{"formula": "RbAsF6", "sg": "Fm-3m", "xc": "PBE0", "formation energy [eV per atom]": -2.56}
{"formula": "Mn3SbTe2", "sg": "Cmcm", "xc": "DFT (r2SCAN)", "largest atomic moment [μB]": 4.22, "magnetisation [T]": 0.00, "size of the spin polarisation at Fermi level [%]": 0.0, "lead of parallel spins over the best other order [meV per magnetic atom]": -56}
{"formula": "triclinic AgRhF6", "sg": "No. 2", "xc": "DFT (r2SCAN)", "calculated least direct gap [eV]": 0.17}
{"formula": "Sr2VMoO6", "sg": "I4/m", "case": "transition: Néel", "xc": "PBE+U linear response", "Curie-Weiss temperature by linear response [K]": -159}